Computed values

Crystal, Case, Theory, Remark, A_iso(⁷⁵As) [MHz], ⁷⁵As dipolar hyperfine coupling A_dip (A∥ = A_iso + 2A_dip) [MHz]
zinc-blende gallium monoarsenide, "vacancy on the Ga sublattice, charge 0, spin 3/2, about C3v symmetry, nucleus: As with 4 Ga at 2.45 to 2.47 Å, 4.02 Å from the atom with the most spin, mean of 3 alike", r²SCAN on HSE06 geometries, the isotropic part lacks core polarization; in a test radical the isotropic part was over 25% off the all-electron value, 12.9, 5.61